Calculated properties

Al in No. 225, (110) biaxial tension, equal in-plane strains, zero out-of-plane normal stress
functional: RPBE
in-plane Cauchy stress (σ1 + σ2)/2 under 0.8% biaxial strain: 0.94 GPa
in-plane Cauchy stress (σ1 + σ2)/2 under 2% biaxial strain: 2.25 GPa
in-plane Cauchy stress (σ1 + σ2)/2 under 4% biaxial strain: 4.24 GPa
in-plane Cauchy stress (σ1 + σ2)/2 under 6% biaxial strain: 5.90 GPa
in-plane Cauchy stress (σ1 + σ2)/2 under 8% biaxial strain: 7.29 GPa
in-plane Cauchy stress (σ1 + σ2)/2 under 10% biaxial strain: 8.38 GPa

substitutional Si on Al sites at the θ-CuAl2 (112)[1-10] symmetric tilt boundary, with 1.21 solute atoms per square nanometre
functional: PBEsol + Landauer transport
remark: the same calculation in r2SCAN missed its lab check on pure metals' clean boundaries; may include another fault beside the boundary; a lower structure may exist; may not be converged
RA_doped − RA_clean: 0.048 fΩ m²
area-specific resistance: 0.564 fΩ m²
average probability of electron reflection: 36.7 %
Landauer–Büttiker conductance per unit area: 0.6507 ×10¹⁵ S/m²